Simulation summary

MoS₂/Al₂Se₃ heterobilayer with polar α-In₂Se₃-type Al₂Se₃, 2×2 on √3×√3 cells, rotated by 30°, the polar layer strained to fit, as the polar layer's dipole switches from away from MoS2 to toward it | HSE06 on r2SCAN+rVV10 geometries (remark: not checked against measurements) | change in the interlayer electrostatic potential offset (mean over MoS₂ atoms minus mean over polar-layer atoms) 1.995 V